DFT results

- Si on Ga's site with added H near the interface of Si3N4 on the polar faces of GaN, at a depth of 3.3 Å in GaN, measured from interface 1 between its Ga face (0001) and Si<sub>3</sub>N<sub>4</sub>: TASK (remark: one site in one model; the passivant doesn't stay bonded at the defect; its depth differs with its charge; the same calculation in HSE06 missed its lab check) +2/+1 trap level above the GaN valence band edge 2.12 eV, +1/0 trap level above the GaN valence band edge 2.26 eV
- oxygen-vacancy–hydrogen complex near the interface of SiO<sub>2</sub>-capped polar GaN, SiO<sub>2</sub>/GaN interface #1 (Ga-polar, (0001)), 1.2 Å on the amorphous SiO<sub>2</sub> side: r2SCAN meta-GGA (remark: one site in one model; one charge is only metastable; includes a wider rearrangement of the stack; the same calculation in HSE06 missed its lab check) +1/0 trap level above the GaN valence band edge 2.39 eV